Relaxed structures from a DFT study of S on C's site at the threading edge (a-type) dislocation in SiC (P63mc)

They can include metastable forms and reference structures, such as a clean host or a free molecule. Learned potentials proposed many of the starting structures, and made any amorphous part.

The defect in the dipole's cell (C239SSi240), relaxed in r2SCAN:
480
Lattice="13.9724 -16.1839 0.0157 16.7774 16.1839 -0.0009 0 0 10.0766" pbc="T T T"
Si 3.008 -3.275 0.007
Si 8.899 -3.334 0.009
Si 11.843 -3.201 0.008
Si 9.939 -0.523 0.007
Si 23.378 -0.292 0.026
Si 4.052 2.111 0.01
Si 7.646 2.102 0.023
Si 10.843 2.246 0.004
Si 9.007 4.92 0.001
Si 18.186 5.115 0.005
Si 21.191 5.181 0.012
Si 19.653 7.716 0.005
Si 18.173 10.338 0.002
Si 16.814 13.043 0.001
Si 4.804 -0.775 0.077
Si 7.109 -0.803 0.111
C 5.956 -3.478 1.85
C 14.854 -13.965 1.898
C 10.434 -11.252 1.888
C 13.5 -11.276 1.896
C 16.633 -11.308 1.906
C 8.998 -8.599 1.884
C 12.038 -8.608 1.891
C 15.115 -8.592 1.898
C 18.236 -8.555 1.904
C 21.331 -8.526 1.907
C 7.481 -6.016 1.877
C 10.5 -5.966 1.887
C 13.525 -5.908 1.894
C 16.608 -5.858 1.893
C 19.758 -5.699 1.907
C 22.893 -5.727 1.903
C 8.901 -3.367 1.885
C 3.023 -3.27 1.888
C 11.841 -3.226 1.897
C 14.866 -3.169 1.897
C 17.965 -3.068 1.893
C 24.628 -3.075 1.903
C 21.377 -2.849 1.889
C 7.29 -0.759 1.937
C 4.675 -0.685 1.927
C 1.843 -0.495 1.874
C 10.021 -0.543 1.886
C 12.943 -0.454 1.89
C 15.921 -0.396 1.89
C 26.575 -0.414 1.897
C 29.61 -0.446 1.896
C 23.558 -0.308 1.888
C 4.112 2.098 1.896
C 7.505 2.061 1.905
C 10.768 2.217 1.896
C 13.868 2.297 1.889
C 25.519 2.311 1.878
C 28.529 2.251 1.89
C 16.82 2.407 1.869
C 19.762 2.532 1.858
C 22.61 2.474 1.871
C 5.821 4.823 1.892
C 8.974 4.894 1.901
C 12.098 4.978 1.894
C 15.148 5.041 1.886
C 24.197 5.021 1.88
C 18.162 5.091 1.881
C 21.191 5.12 1.88
C 22.724 7.639 1.879
C 10.466 7.683 1.892
C 13.561 7.7 1.889
C 16.613 7.71 1.885
C 19.653 7.681 1.882
C 21.2 10.208 1.876
C 18.179 10.323 1.884
C 12.058 10.388 1.887
C 15.141 10.373 1.886
C 16.823 13.027 1.887
C 13.773 13.059 1.887
S 19.131 -0.28 2.05
Si 13.221 -14.861 2.525
Si 11.925 -12.164 2.523
Si 15.023 -12.183 2.522
Si 10.5 -9.496 2.524
Si 13.565 -9.498 2.524
Si 16.673 -9.489 2.524
Si 19.791 -9.499 2.524
Si 8.997 -6.867 2.524
Si 5.946 -6.829 2.523
Si 12.025 -6.843 2.524
Si 15.087 -6.795 2.524
Si 18.216 -6.702 2.525
Si 21.327 -6.655 2.527
Si 4.448 -4.257 2.516
Si 7.45 -4.301 2.516
Si 10.413 -4.217 2.523
Si 13.395 -4.126 2.525
Si 16.479 -4.069 2.522
Si 26.142 -4.007 2.532
Si 22.957 -3.877 2.539
Si 19.729 -3.804 2.538
Si 5.973 -1.777 2.511
Si 8.719 -1.622 2.522
Si 3.192 -1.509 2.534
Si 11.549 -1.44 2.522
Si 14.501 -1.381 2.521
Si 24.959 -1.301 2.532
Si 28.027 -1.348 2.529
Si 5.717 0.971 2.47
Si 9.276 1.179 2.506
Si 2.377 1.254 2.504
Si 12.421 1.322 2.518
Si 15.444 1.392 2.532
Si 26.943 1.355 2.525
Si 23.969 1.452 2.517
Si 4.213 3.917 2.5
Si 7.419 3.901 2.501
Si 10.587 4.024 2.512
Si 13.673 4.093 2.52
Si 25.656 4.071 2.52
Si 16.684 4.182 2.523
Si 22.663 4.194 2.53
Si 19.701 4.263 2.524
Si 8.926 6.735 2.515
Si 12.03 6.785 2.518
Si 15.096 6.815 2.522
Si 18.132 6.833 2.523
Si 21.185 6.833 2.526
Si 24.233 6.752 2.522
Si 19.666 9.406 2.523
Si 10.475 9.51 2.516
Si 13.586 9.486 2.518
Si 16.641 9.467 2.521
Si 15.261 12.144 2.519
Si 18.27 12.073 2.522
Si 17.073 14.802 2.516
Si 17.411 -1.377 2.584
Si 21.89 -0.992 2.609
Si 21.179 1.55 2.597
Si 18.348 1.722 2.593
C 5.955 -1.866 4.328
C 13.265 -14.866 4.425
C 11.944 -12.171 4.419
C 15.039 -12.186 4.422
C 10.507 -9.505 4.415
C 13.574 -9.501 4.42
C 16.678 -9.491 4.426
C 19.792 -9.514 4.433
C 9 -6.878 4.407
C 12.025 -6.853 4.415
C 5.944 -6.836 4.403
C 15.088 -6.793 4.424
C 18.215 -6.707 4.431
C 21.325 -6.676 4.434
C 4.443 -4.284 4.388
C 7.453 -4.33 4.392
C 10.412 -4.242 4.406
C 13.382 -4.136 4.419
C 16.482 -4.042 4.425
C 26.167 -4.015 4.432
C 22.983 -3.95 4.446
C 19.726 -3.809 4.437
C 8.748 -1.699 4.402
C 3.235 -1.53 4.408
C 11.518 -1.466 4.416
C 14.491 -1.396 4.417
C 28.07 -1.359 4.424
C 17.556 -1.274 4.435
C 24.987 -1.306 4.424
C 21.932 -1.236 4.394
C 5.661 1.055 4.416
C 9.253 1.178 4.424
C 2.413 1.258 4.416
C 12.373 1.309 4.422
C 26.978 1.346 4.419
C 15.398 1.375 4.427
C 23.973 1.421 4.407
C 18.294 1.597 4.431
C 21.08 1.664 4.394
C 4.216 3.925 4.41
C 7.41 3.872 4.415
C 10.573 4.01 4.417
C 13.655 4.075 4.419
C 25.665 4.056 4.414
C 16.665 4.16 4.417
C 22.663 4.197 4.406
C 19.654 4.294 4.4
C 8.92 6.716 4.418
C 24.235 6.749 4.408
C 12.028 6.768 4.418
C 15.091 6.804 4.415
C 18.116 6.839 4.406
C 21.179 6.834 4.403
C 19.663 9.398 4.4
C 10.486 9.483 4.42
C 13.595 9.477 4.415
C 16.645 9.464 4.408
C 15.286 12.136 4.41
C 18.288 12.064 4.401
C 17.121 14.787 4.411
Si 14.879 -13.972 5.046
Si 10.44 -11.267 5.043
Si 13.511 -11.285 5.042
Si 16.637 -11.314 5.039
Si 8.998 -8.611 5.043
Si 12.039 -8.619 5.043
Si 15.117 -8.596 5.042
Si 18.236 -8.567 5.043
Si 21.33 -8.54 5.045
Si 7.478 -6.035 5.043
Si 10.493 -5.985 5.044
Si 13.515 -5.919 5.043
Si 16.607 -5.852 5.044
Si 22.912 -5.759 5.045
Si 19.762 -5.718 5.038
Si 5.951 -3.524 5.047
Si 8.891 -3.423 5.049
Si 3.047 -3.285 5.035
Si 11.814 -3.244 5.043
Si 14.841 -3.178 5.041
Si 17.99 -3.056 5.046
Si 24.649 -3.075 5.044
Si 21.444 -2.896 5.035
Si 4.788 -0.703 5.002
Si 26.604 -0.424 5.044
Si 23.491 -0.339 5.022
Si 18.938 -0.094 4.992
Si 7.491 2.018 5.039
Si 4.109 2.111 5.022
Si 10.74 2.211 5.04
Si 28.552 2.238 5.045
Si 13.826 2.286 5.049
Si 25.516 2.284 5.044
Si 22.574 2.434 5.03
Si 19.721 2.573 5.044
Si 5.818 4.81 5.029
Si 8.964 4.871 5.028
Si 12.085 4.966 5.037
Si 15.135 5.034 5.045
Si 24.196 5.008 5.042
Si 18.142 5.108 5.044
Si 21.181 5.109 5.034
Si 22.721 7.63 5.041
Si 10.469 7.665 5.033
Si 13.56 7.694 5.038
Si 16.609 7.714 5.041
Si 19.65 7.677 5.04
Si 21.198 10.195 5.041
Si 18.188 10.319 5.037
Si 12.069 10.383 5.035
Si 15.152 10.371 5.038
Si 16.853 13.02 5.036
Si 13.804 13.057 5.033
Si 7.263 -1.021 5.098
Si 9.953 -0.561 5.065
Si 1.916 -0.505 5.057
Si 12.889 -0.469 5.05
Si 29.661 -0.455 5.053
Si 15.888 -0.391 5.058
Si 16.783 2.407 5.072
C 14.87 -13.966 6.94
C 13.506 -11.271 6.932
C 16.63 -11.305 6.934
C 10.441 -11.249 6.929
C 9.005 -8.582 6.924
C 12.039 -8.598 6.93
C 15.115 -8.586 6.935
C 18.235 -8.57 6.942
C 21.332 -8.54 6.944
C 7.484 -6.002 6.917
C 10.493 -5.949 6.925
C 13.518 -5.899 6.933
C 16.611 -5.846 6.94
C 19.752 -5.732 6.941
C 22.883 -5.732 6.949
C 5.952 -3.501 6.908
C 8.868 -3.351 6.915
C 3.041 -3.283 6.905
C 11.811 -3.219 6.927
C 14.855 -3.165 6.931
C 17.996 -3.07 6.936
C 24.605 -3.063 6.943
C 21.319 -2.869 6.945
C 5.131 -0.785 6.876
C 6.769 -0.808 6.89
C 2.04 -0.509 6.938
C 9.801 -0.548 6.942
C 12.863 -0.464 6.935
C 29.687 -0.451 6.94
C 15.899 -0.409 6.935
C 26.613 -0.419 6.934
C 18.939 -0.301 6.872
C 23.568 -0.335 6.91
C 4.11 2.116 6.925
C 7.582 2.092 6.936
C 10.789 2.232 6.936
C 28.547 2.247 6.934
C 13.868 2.296 6.938
C 25.523 2.301 6.929
C 16.857 2.366 6.949
C 22.631 2.543 6.898
C 19.737 2.591 6.906
C 5.83 4.802 6.931
C 8.991 4.905 6.924
C 12.105 4.987 6.929
C 15.16 5.033 6.932
C 18.155 5.117 6.923
C 24.208 5.051 6.921
C 21.182 5.17 6.905
C 10.468 7.686 6.93
C 13.565 7.706 6.929
C 16.612 7.725 6.924
C 19.647 7.705 6.916
C 22.725 7.666 6.917
C 21.196 10.219 6.914
C 18.183 10.334 6.917
C 12.056 10.398 6.93
C 15.147 10.384 6.925
C 16.85 13.031 6.92
C 13.784 13.066 6.923
Si 4.578 -2.494 7.546
Si 19.523 -2.075 7.507
Si 17.305 0.591 7.541
Si 22.349 0.844 7.541
Si 20.137 0.901 7.495
Si 16.523 -13.109 7.568
Si 13.359 -13.05 7.566
Si 11.99 -10.371 7.563
Si 15.082 -10.39 7.563
Si 18.228 -10.426 7.565
Si 8.964 -10.319 7.565
Si 7.489 -7.717 7.564
Si 10.52 -7.706 7.564
Si 13.565 -7.692 7.563
Si 16.66 -7.67 7.562
Si 19.777 -7.601 7.563
Si 22.876 -7.579 7.569
Si 5.956 -5.185 7.564
Si 8.96 -5.098 7.568
Si 11.964 -5.006 7.562
Si 15.019 -4.966 7.56
Si 18.134 -4.885 7.557
Si 24.491 -4.859 7.565
Si 21.317 -4.762 7.561
Si 7.339 -2.547 7.57
Si 10.241 -2.33 7.565
Si 13.249 -2.256 7.56
Si 16.323 -2.199 7.554
Si 26.26 -2.189 7.565
Si 23.085 -2.073 7.563
Si 3.757 0.341 7.566
Si 8.083 0.339 7.586
Si 0.565 0.446 7.559
Si 11.225 0.455 7.569
Si 14.286 0.517 7.568
Si 25.17 0.536 7.561
Si 28.216 0.479 7.568
Si 5.838 2.931 7.569
Si 9.119 3.097 7.558
Si 12.271 3.197 7.563
Si 27.076 3.17 7.563
Si 15.311 3.26 7.573
Si 24.13 3.319 7.56
Si 18.252 3.389 7.569
Si 21.201 3.476 7.557
Si 7.386 5.782 7.552
Si 10.517 5.868 7.555
Si 13.61 5.921 7.56
Si 16.64 5.975 7.563
Si 19.661 5.99 7.562
Si 22.718 5.952 7.562
Si 21.19 8.507 7.561
Si 12.02 8.602 7.556
Si 15.097 8.615 7.559
Si 18.143 8.591 7.559
Si 19.728 11.157 7.557
Si 13.636 11.288 7.554
Si 16.705 11.263 7.556
Si 18.424 13.901 7.555
Si 15.384 13.96 7.553
C 8.954 -10.312 9.447
C 7.491 -7.701 9.443
C 5.96 -5.154 9.435
C 8.977 -5.079 9.45
C 4.522 -2.479 9.429
C 7.397 -2.504 9.436
C 19.555 -2.076 9.442
C 3.569 0.37 9.434
C 8.282 0.378 9.443
C 17.446 0.588 9.449
C 22.055 0.845 9.431
C 20.436 0.886 9.412
C 27.044 3.185 9.449
C 24.101 3.321 9.434
C 18.298 3.381 9.437
C 21.205 3.515 9.426
C 16.656 5.975 9.449
C 19.665 6.003 9.442
C 22.721 5.968 9.439
C 21.194 8.518 9.442
C 18.14 8.596 9.447
C 19.715 11.163 9.446
C 18.376 13.913 9.446
C 15.338 13.968 9.448
C 14.441 -15.724 9.458
C 16.497 -13.098 9.471
C 13.326 -13.038 9.46
C 11.979 -10.361 9.455
C 15.073 -10.381 9.464
C 18.23 -10.425 9.472
C 10.522 -7.696 9.452
C 13.567 -7.68 9.46
C 16.664 -7.662 9.463
C 19.775 -7.589 9.471
C 22.877 -7.573 9.473
C 11.98 -4.988 9.458
C 15.036 -4.952 9.46
C 18.141 -4.871 9.463
C 24.479 -4.854 9.467
C 21.313 -4.76 9.47
C 10.292 -2.304 9.454
C 13.3 -2.237 9.458
C 16.366 -2.185 9.458
C 26.216 -2.184 9.466
C 23.036 -2.079 9.468
C 11.338 0.478 9.451
C 14.385 0.532 9.458
C 28.138 0.49 9.459
C 25.05 0.553 9.454
C 5.844 2.891 9.466
C 9.155 3.114 9.466
C 12.315 3.211 9.46
C 15.359 3.271 9.454
C 7.389 5.785 9.46
C 10.529 5.878 9.46
C 13.626 5.929 9.454
C 12.019 8.608 9.454
C 15.097 8.619 9.451
C 13.619 11.294 9.451
C 16.689 11.271 9.45
Si 19.157 -0.283 9.904
Si 14.82 -13.961 10.085
Si 13.485 -11.265 10.082
Si 16.614 -11.3 10.085
Si 10.422 -11.24 10.081
Si 8.997 -8.577 10.082
Si 12.034 -8.592 10.081
Si 15.111 -8.581 10.081
Si 18.235 -8.564 10.082
Si 21.333 -8.53 10.086
Si 7.483 -5.981 10.082
Si 10.5 -5.942 10.082
Si 13.527 -5.889 10.08
Si 16.618 -5.84 10.075
Si 19.756 -5.727 10.084
Si 22.884 -5.723 10.083
Si 5.952 -3.438 10.065
Si 14.882 -3.152 10.079
Si 18.011 -3.056 10.067
Si 24.583 -3.048 10.086
Si 21.339 -2.894 10.077
Si 1.908 -0.497 10.069
Si 12.949 -0.446 10.081
Si 15.999 -0.397 10.074
Si 26.516 -0.403 10.088
Si 29.604 -0.441 10.087
Si 13.925 2.31 10.08
Si 25.474 2.314 10.077
Si 28.497 2.255 10.082
Si 16.93 2.383 10.066
Si 22.577 2.523 10.085
Si 19.823 2.555 10.072
Si 5.83 4.803 10.07
Si 12.125 5.001 10.078
Si 15.182 5.048 10.078
Si 24.19 5.046 10.082
Si 10.474 7.697 10.073
Si 13.57 7.716 10.076
Si 16.619 7.727 10.079
Si 22.728 7.674 10.081
Si 21.201 10.238 10.079
Si 12.047 10.409 10.071
Si 15.136 10.392 10.076
Si 13.751 13.078 10.074

The defect in the dipole's cell (C239SSi240), relaxed in r2SCAN:
480
Lattice="13.9724 -16.1839 0.0157 16.7774 16.1839 -0.0009 0 0 10.0766" pbc="T T T"
Si 3.011 -3.276 0.006
Si 8.9 -3.334 0.008
Si 11.846 -3.2 0.008
Si 9.936 -0.523 0.006
Si 12.944 -0.444 0.006
Si 15.997 -0.384 0.01
Si 23.39 -0.302 0.023
Si 4.056 2.114 0.009
Si 7.642 2.104 0.021
Si 24.188 5.042 0.009
Si 18.178 5.116 0.01
Si 21.186 5.178 0.014
Si 19.653 7.715 0.005
Si 4.807 -0.776 0.076
Si 7.108 -0.804 0.111
Si 19.123 -0.259 0.098
C 5.957 -3.48 1.849
C 14.858 -13.964 1.897
C 10.433 -11.255 1.888
C 13.502 -11.274 1.896
C 16.634 -11.304 1.905
C 8.993 -8.609 1.885
C 12.038 -8.609 1.892
C 15.118 -8.584 1.898
C 18.237 -8.549 1.904
C 21.332 -8.523 1.907
C 7.481 -6.021 1.877
C 10.499 -5.971 1.887
C 13.526 -5.907 1.894
C 16.615 -5.837 1.896
C 19.764 -5.694 1.908
C 22.897 -5.727 1.902
C 8.901 -3.37 1.884
C 3.026 -3.273 1.887
C 11.842 -3.228 1.896
C 14.871 -3.166 1.898
C 24.638 -3.079 1.904
C 17.998 -3.039 1.904
C 21.387 -2.854 1.887
C 7.289 -0.761 1.936
C 4.677 -0.685 1.926
C 1.847 -0.495 1.873
C 10.017 -0.545 1.885
C 12.939 -0.455 1.889
C 15.92 -0.394 1.892
C 26.588 -0.416 1.894
C 29.618 -0.446 1.894
C 23.575 -0.324 1.883
C 18.848 -0.123 1.921
C 4.114 2.1 1.895
C 7.5 2.061 1.903
C 10.761 2.217 1.893
C 13.858 2.301 1.884
C 25.516 2.304 1.88
C 28.533 2.25 1.889
C 16.822 2.407 1.871
C 22.571 2.426 1.878
C 19.749 2.513 1.863
C 5.82 4.826 1.891
C 8.972 4.895 1.9
C 12.094 4.979 1.891
C 15.149 5.039 1.885
C 24.184 4.999 1.885
C 18.165 5.082 1.884
C 21.183 5.107 1.885
C 22.722 7.631 1.88
C 10.466 7.683 1.891
C 13.562 7.698 1.887
C 16.615 7.705 1.884
C 19.654 7.675 1.882
C 21.201 10.204 1.875
C 18.182 10.319 1.883
C 12.062 10.385 1.886
C 15.145 10.369 1.885
C 16.827 13.025 1.886
C 13.78 13.057 1.886
Si 21.104 1.313 2.285
Si 13.229 -14.861 2.524
Si 11.93 -12.163 2.523
Si 15.027 -12.18 2.521
Si 10.502 -9.497 2.523
Si 13.569 -9.493 2.524
Si 16.676 -9.483 2.524
Si 19.791 -9.494 2.523
Si 8.997 -6.871 2.523
Si 5.947 -6.834 2.522
Si 12.028 -6.841 2.524
Si 15.095 -6.781 2.523
Si 18.219 -6.689 2.524
Si 21.327 -6.651 2.527
Si 4.451 -4.26 2.515
Si 7.452 -4.303 2.515
Si 10.415 -4.219 2.522
Si 13.403 -4.122 2.523
Si 16.501 -4.028 2.523
Si 26.149 -4.012 2.531
Si 22.964 -3.882 2.541
Si 19.726 -3.787 2.535
Si 5.974 -1.779 2.51
Si 8.718 -1.624 2.521
Si 3.195 -1.51 2.532
Si 11.55 -1.441 2.52
Si 14.519 -1.378 2.514
Si 28.04 -1.351 2.527
Si 24.979 -1.309 2.528
Si 17.599 -1.25 2.515
Si 5.72 0.973 2.469
Si 9.273 1.178 2.504
Si 2.382 1.255 2.503
Si 12.418 1.321 2.512
Si 15.444 1.387 2.509
Si 23.965 1.436 2.507
Si 26.951 1.351 2.521
Si 18.353 1.536 2.489
Si 4.215 3.92 2.499
Si 7.417 3.902 2.499
Si 10.583 4.024 2.51
Si 13.67 4.091 2.514
Si 25.658 4.065 2.518
Si 16.684 4.159 2.511
Si 19.694 4.23 2.511
Si 22.643 4.162 2.513
Si 8.925 6.736 2.514
Si 24.228 6.74 2.52
Si 12.029 6.783 2.516
Si 15.096 6.809 2.518
Si 18.132 6.824 2.52
Si 21.182 6.824 2.525
Si 19.668 9.402 2.521
Si 10.476 9.509 2.515
Si 13.588 9.482 2.516
Si 16.644 9.462 2.52
Si 15.267 12.141 2.517
Si 18.273 12.07 2.521
Si 17.08 14.801 2.514
Si 21.904 -1.044 2.584
C 5.955 -1.869 4.327
C 13.274 -14.867 4.424
C 11.949 -12.171 4.419
C 15.043 -12.185 4.422
C 10.508 -9.507 4.415
C 13.576 -9.5 4.42
C 16.68 -9.487 4.426
C 19.792 -9.511 4.432
C 8.999 -6.883 4.406
C 12.026 -6.854 4.415
C 5.944 -6.842 4.403
C 15.09 -6.79 4.424
C 18.218 -6.701 4.431
C 21.327 -6.674 4.434
C 4.445 -4.288 4.387
C 7.453 -4.334 4.391
C 10.411 -4.246 4.405
C 13.381 -4.137 4.418
C 16.482 -4.039 4.428
C 22.991 -3.96 4.448
C 26.176 -4.02 4.431
C 19.732 -3.798 4.438
C 8.746 -1.703 4.4
C 3.238 -1.532 4.406
C 11.51 -1.469 4.414
C 14.47 -1.403 4.412
C 28.089 -1.363 4.422
C 17.517 -1.294 4.406
C 22.014 -1.259 4.366
C 25.031 -1.311 4.421
C 5.662 1.054 4.415
C 9.246 1.176 4.422
C 2.418 1.258 4.415
C 12.362 1.308 4.418
C 26.997 1.342 4.416
C 15.378 1.375 4.415
C 23.998 1.416 4.406
C 18.27 1.59 4.408
C 4.217 3.927 4.409
C 7.408 3.873 4.413
C 10.569 4.01 4.414
C 13.65 4.076 4.415
C 25.669 4.054 4.414
C 16.661 4.16 4.411
C 22.653 4.189 4.4
C 19.66 4.286 4.395
C 8.92 6.717 4.417
C 24.232 6.743 4.407
C 12.028 6.767 4.416
C 15.091 6.803 4.413
C 18.12 6.835 4.404
C 21.179 6.825 4.403
C 19.666 9.394 4.4
C 10.49 9.48 4.419
C 13.599 9.474 4.414
C 16.649 9.46 4.407
C 15.293 12.132 4.409
C 18.292 12.06 4.4
C 17.131 14.785 4.41
S 21.057 1.28 4.527
Si 14.887 -13.971 5.045
Si 10.449 -11.265 5.044
Si 13.517 -11.282 5.042
Si 16.64 -11.31 5.038
Si 9 -8.613 5.044
Si 12.042 -8.617 5.043
Si 15.12 -8.591 5.042
Si 18.238 -8.56 5.042
Si 21.33 -8.536 5.044
Si 7.479 -6.037 5.042
Si 10.495 -5.986 5.043
Si 13.517 -5.917 5.043
Si 16.609 -5.845 5.043
Si 22.915 -5.764 5.046
Si 19.765 -5.709 5.038
Si 5.953 -3.525 5.046
Si 8.892 -3.425 5.048
Si 3.051 -3.287 5.034
Si 11.814 -3.245 5.041
Si 14.841 -3.177 5.041
Si 17.986 -3.054 5.044
Si 24.658 -3.083 5.042
Si 21.459 -2.888 5.037
Si 4.791 -0.703 5.001
Si 12.878 -0.471 5.047
Si 15.848 -0.392 5.047
Si 23.539 -0.378 5.019
Si 26.63 -0.431 5.044
Si 18.7 -0.093 5.044
Si 7.49 2.019 5.037
Si 4.112 2.113 5.021
Si 10.734 2.21 5.038
Si 28.567 2.238 5.045
Si 13.813 2.285 5.043
Si 25.551 2.282 5.044
Si 5.819 4.814 5.029
Si 8.962 4.873 5.026
Si 12.082 4.966 5.034
Si 15.128 5.033 5.04
Si 24.208 5.012 5.044
Si 18.127 5.112 5.043
Si 21.177 5.112 5.044
Si 22.72 7.628 5.043
Si 10.469 7.664 5.032
Si 13.56 7.692 5.036
Si 16.607 7.711 5.039
Si 19.65 7.676 5.041
Si 21.199 10.193 5.04
Si 18.19 10.316 5.036
Si 12.072 10.379 5.034
Si 15.155 10.367 5.036
Si 16.859 13.018 5.035
Si 13.812 13.053 5.032
Si 7.263 -1.021 5.096
Si 9.949 -0.563 5.063
Si 1.922 -0.505 5.056
Si 29.674 -0.457 5.052
Si 16.751 2.407 5.057
Si 22.725 2.506 5.094
Si 19.579 2.639 5.112
C 14.874 -13.965 6.939
C 13.508 -11.269 6.932
C 16.631 -11.302 6.934
C 10.442 -11.25 6.93
C 9.004 -8.586 6.924
C 12.04 -8.598 6.93
C 15.117 -8.582 6.935
C 18.236 -8.565 6.941
C 21.332 -8.537 6.944
C 7.484 -6.005 6.917
C 10.493 -5.951 6.925
C 13.519 -5.897 6.932
C 16.613 -5.84 6.94
C 19.754 -5.724 6.941
C 22.885 -5.731 6.949
C 5.953 -3.502 6.907
C 8.868 -3.354 6.914
C 3.043 -3.284 6.904
C 11.809 -3.22 6.926
C 14.854 -3.161 6.932
C 17.998 -3.059 6.941
C 24.612 -3.062 6.942
C 5.132 -0.786 6.874
C 6.769 -0.809 6.888
C 2.044 -0.51 6.937
C 9.795 -0.548 6.94
C 12.854 -0.463 6.932
C 29.694 -0.451 6.939
C 15.888 -0.404 6.928
C 26.621 -0.42 6.933
C 18.93 -0.296 6.869
C 23.57 -0.335 6.909
C 4.112 2.117 6.924
C 7.578 2.093 6.935
C 10.782 2.233 6.934
C 28.553 2.247 6.933
C 13.857 2.298 6.932
C 25.527 2.301 6.929
C 16.844 2.375 6.937
C 22.631 2.539 6.922
C 19.724 2.589 6.94
C 5.829 4.805 6.93
C 8.988 4.907 6.922
C 12.101 4.989 6.926
C 15.155 5.037 6.928
C 24.206 5.045 6.922
C 18.152 5.118 6.921
C 21.18 5.166 6.908
C 10.468 7.687 6.928
C 13.565 7.706 6.927
C 16.612 7.724 6.922
C 19.648 7.703 6.916
C 22.724 7.662 6.918
C 21.198 10.217 6.913
C 18.185 10.332 6.916
C 12.059 10.398 6.929
C 15.15 10.383 6.923
C 16.854 13.03 6.918
C 13.79 13.065 6.922
C 21.325 -2.858 6.951
Si 4.579 -2.495 7.545
Si 19.515 -2.061 7.55
Si 16.528 -13.105 7.567
Si 13.366 -13.047 7.565
Si 11.994 -10.369 7.564
Si 15.086 -10.385 7.563
Si 18.23 -10.42 7.564
Si 8.967 -10.32 7.566
Si 7.49 -7.718 7.564
Si 10.522 -7.707 7.564
Si 13.568 -7.688 7.563
Si 16.663 -7.662 7.563
Si 19.778 -7.594 7.563
Si 22.876 -7.577 7.569
Si 5.957 -5.186 7.564
Si 8.961 -5.099 7.567
Si 11.965 -5.005 7.562
Si 15.021 -4.961 7.562
Si 18.135 -4.875 7.561
Si 24.493 -4.861 7.565
Si 21.318 -4.756 7.562
Si 7.34 -2.547 7.569
Si 10.241 -2.33 7.563
Si 13.249 -2.254 7.561
Si 16.322 -2.194 7.562
Si 26.266 -2.192 7.564
Si 23.086 -2.081 7.565
Si 3.761 0.342 7.565
Si 8.081 0.34 7.585
Si 0.571 0.447 7.558
Si 11.22 0.455 7.568
Si 14.273 0.519 7.569
Si 25.177 0.531 7.561
Si 28.224 0.478 7.568
Si 17.27 0.608 7.57
Si 22.335 0.823 7.555
Si 20.104 0.886 7.566
Si 5.838 2.934 7.567
Si 9.116 3.099 7.557
Si 12.263 3.198 7.561
Si 27.084 3.17 7.565
Si 15.296 3.264 7.57
Si 24.144 3.319 7.578
Si 18.224 3.397 7.588
Si 21.192 3.48 7.571
Si 7.385 5.786 7.551
Si 10.514 5.869 7.554
Si 13.605 5.922 7.558
Si 16.633 5.977 7.563
Si 19.655 5.991 7.566
Si 22.717 5.952 7.567
Si 21.19 8.506 7.562
Si 12.019 8.601 7.555
Si 15.096 8.614 7.558
Si 18.142 8.591 7.559
Si 19.73 11.156 7.557
Si 13.638 11.287 7.553
Si 16.707 11.262 7.555
Si 18.428 13.901 7.554
Si 15.389 13.959 7.552
C 8.952 -10.317 9.449
C 7.491 -7.705 9.444
C 5.961 -5.156 9.435
C 8.977 -5.082 9.449
C 4.523 -2.481 9.428
C 7.398 -2.506 9.435
C 3.572 0.371 9.433
C 8.278 0.379 9.441
C 11.33 0.479 9.449
C 17.424 0.614 9.444
C 22.046 0.836 9.444
C 27.046 3.183 9.45
C 15.346 3.278 9.448
C 24.101 3.315 9.444
C 18.282 3.388 9.444
C 21.2 3.511 9.43
C 16.652 5.976 9.448
C 19.663 6.001 9.443
C 22.719 5.963 9.442
C 21.195 8.515 9.442
C 15.097 8.618 9.45
C 18.141 8.595 9.446
C 19.717 11.161 9.446
C 13.622 11.294 9.45
C 16.692 11.27 9.449
C 18.379 13.913 9.445
C 15.343 13.968 9.447
C 14.447 -15.723 9.457
C 16.499 -13.095 9.47
C 13.329 -13.036 9.46
C 11.979 -10.361 9.456
C 15.075 -10.377 9.464
C 18.229 -10.42 9.471
C 10.521 -7.699 9.452
C 13.567 -7.678 9.46
C 16.665 -7.655 9.465
C 19.776 -7.584 9.471
C 22.877 -7.571 9.473
C 11.979 -4.988 9.457
C 15.037 -4.947 9.46
C 18.144 -4.862 9.466
C 24.482 -4.854 9.466
C 21.315 -4.755 9.47
C 10.292 -2.305 9.453
C 13.299 -2.236 9.458
C 16.371 -2.176 9.463
C 26.222 -2.184 9.465
C 23.043 -2.081 9.469
C 19.561 -2.044 9.48
C 14.37 0.537 9.454
C 28.145 0.491 9.458
C 25.058 0.553 9.451
C 20.401 0.871 9.451
C 5.843 2.893 9.465
C 9.149 3.115 9.464
C 12.305 3.214 9.456
C 7.387 5.788 9.459
C 10.526 5.88 9.457
C 13.621 5.932 9.452
C 12.019 8.608 9.453
Si 14.826 -13.959 10.084
Si 13.49 -11.262 10.082
Si 16.617 -11.296 10.085
Si 10.425 -11.241 10.081
Si 8.997 -8.579 10.082
Si 12.036 -8.591 10.081
Si 15.115 -8.574 10.081
Si 18.236 -8.557 10.082
Si 21.332 -8.526 10.085
Si 7.484 -5.983 10.082
Si 10.501 -5.943 10.082
Si 13.53 -5.884 10.081
Si 16.623 -5.828 10.079
Si 19.756 -5.719 10.085
Si 22.883 -5.72 10.082
Si 5.953 -3.438 10.064
Si 14.889 -3.143 10.082
Si 24.586 -3.051 10.087
Si 18.029 -3.039 10.083
Si 21.323 -2.885 10.077
Si 1.913 -0.497 10.067
Si 26.525 -0.407 10.086
Si 29.611 -0.441 10.086
Si 10.836 2.246 10.079
Si 13.915 2.312 10.076
Si 25.481 2.308 10.079
Si 28.505 2.255 10.081
Si 16.908 2.379 10.075
Si 22.573 2.514 10.08
Si 19.804 2.556 10.072
Si 5.83 4.807 10.069
Si 9.003 4.922 10.076
Si 12.12 5.001 10.075
Si 15.175 5.047 10.077
Si 10.472 7.698 10.072
Si 13.567 7.716 10.074
Si 16.617 7.726 10.078
Si 22.727 7.672 10.081
Si 21.202 10.237 10.079
Si 18.175 10.337 10.078
Si 12.048 10.408 10.07
Si 15.138 10.39 10.074
Si 16.818 13.042 10.076
Si 13.756 13.076 10.073
